Task: estimate the vdW-DF2 result for the (0 1 0) facet of NiSi (space group Pmmn, no. 59) (11.5 Å slab).
Answer: surface energy per unit area 1.1 J/m²

Q: What does PBE give for the (1 0 0) facet of KMgSb (space group P4/nmm, no. 129) (4.8 Å slab)?
A: The electron affinity (EA) is 2.0 eV.

Q: What does RPBE give for a neutral vacancy on the O sublattice (next to 1 Ge, 1 Hf and 1 Si) in HfGe₂SiO₈ (space group P2, no. 3) (supercell of 24 atoms)?
A: The theoretical maximum gap around the Fermi energy is 1.631 eV and the theoretical ε(lowest unoccupied) − ε(highest occupied) is 1.631 eV.

Q: What does HSE06@PBE give for a 2D sheet of InGaSSe (space group R3m, no. 160) (1 monolayer)?
A: The theoretical electronic band gap is 2.7 eV.

Q: What does LDA give for a (100) slab of Lu₂Pd₂In (ca. 8 Å thick, in the ordered crystal's own setting, outermost Lu sites occupied by Sc)?
A: The theoretical electronic band gap is 0.0 eV.

Task: estimate the r²SCAN result for the (11-20) facet of NaNCO (space group R3m, no. 160) (6.9 Å slab).
Answer: surface energy per unit area 0.3 J/m²

Q: What does PBEsol give for ZnNi₃O₄ (space group R-3m, no. 166)?
A: The lattice parameter along the a axis is 5.887 Å and the lattice parameter c is 7.179 Å.

Task: estimate the PBEsol result for the (0001) facet of hcp Ag (space group P6₃/mmc, no. 194) (7.2 Å slab) (remark: doubtful).
Answer: DOS within ~0.2 eV of E_F 0.312 states/eV per atom

Task: estimate the PBEsol result for the (11-20) surface of Na3N (space group P6/mmm) (4.4 Å film).
Answer: DOS within ~0.2 eV of E_F 0.329 states/eV per atom

Q: What does LAK give for a neutral vacancy on the Co sublattice in CoP₃ skutterudite (supercell of 32 atoms)?
A: The DOS within ~0.4 eV of E_F is 0.186 states/eV per atom.

Q: What does PBE give for the (001) surface of rutile CrO2 (space group P42/mnm) (7.2 Å film) (remark: doubtful)?
A: The DOS within ~0.2 eV of E_F is 0.153 states/eV per atom.

Task: estimate the LAK result for the (0 0 1) facet of ordered CoGe₀.₅Si₀.₅ (space group P2₁, no. 4) (13.5 Å slab) (remark: doubtful: it includes the strain energy of another functional's geometry).
Answer: surface energy per unit area 1.7 J/m²

Q: What does LDA give for the (11-20) facet of Ba₂OS (space group P3m1, no. 156) (4.6 Å slab)?
A: The electron affinity (EA) is 1.9 eV.

Task: estimate the PBEsol result for a neutral Y vacancy in MgYAg (space group P31m) (27-atom cell, from the pure elements).
Answer: formation enthalpy 2.4 eV

Task: estimate the PBEsol result for the (0 0 1) facet of α-cristobalite GeO₂ (9.1 Å slab) (remark: doubtful: it includes the strain energy of another functional's geometry).
Answer: surface energy per unit area 1.5 J/m²

Q: What does PBE give for As substituting for Si (8-fold site) in BaIn4Si3 (space group P4/mmm) (16.7% As)?
A: The DOS within ~0.4 eV of E_F is 0.448 states/eV per atom.